Computed values

A freestanding 2.23 nm thick membrane with (110) surface orientation, made of molybdenum (#229) (conduction along [001] at 300 K, 10 atomic planes thick) was studied in RPBE on rescaled r2SCAN geometries (remark: not checked against measurements), where its G_ball/W equals 37.0 G₀/nm, its ballistic Landauer conductance per cross-sectional area G/A equals 1.28 ×10¹⁵ S/m², its ballistic conductance per unit area relative to bulk equals 1.02 and its ratio of electrical conductivity to that of the bulk for a common constant relaxation time equals 0.890.